DFT results

According to r2SCAN, Ir2HfIn in I4/mmm has a CIELAB lightness of 75, a CIELAB a* of 5, a colour coordinate b* of -1 and a C* value in CIELAB color space of 5. At the r2SCAN level, Ag7Ge in #225 shows a CIELAB lightness of 92, a CIELAB a* of 1, a colour coordinate b* of 4 and a C* value in CIELAB color space of 4. At the r2SCAN level, Zr6BAs2 in #189 shows a CIELAB lightness of 80, a CIELAB a* of -4, a colour coordinate b* of 15 and a C* value in CIELAB color space of 16. According to r2SCAN, NdCrGe3 in #194 has a CIELAB lightness of 79, a CIELAB a* of -2, a colour coordinate b* of 1 and a C* value in CIELAB color space of 2.